WSBr4 [I4], gap: HSE06 | the Bethe-Salpeter equation (on r2SCAN's bands, from HSE06's gap) | first optically allowed excitonic transition energy (using the HSE06 bandgap) 1.67 eV
Cs6PdAu4H18 [I-42m] | r2SCAN+rVV10 | magnetic moment per atom 0.00 Bohr magnetons per atom
Tl2LaICl4 [P4/mmm] | DFT-PBEsol (remark: without LO-TO splitting) | maximum zone-center phonon frequency (no LO-TO splitting) 220 cm⁻¹
CaZnN [P4/nmm] | r2SCAN+rVV10 | ρ_calc 4.29 g cm⁻³ | signed distance to the hull of all other phases (positive above) 140 meV per atom | cohesive energy of the solid 3.53 eV per atom | electronic density of states at the Fermi level N(EF) 0.42 per eV per atom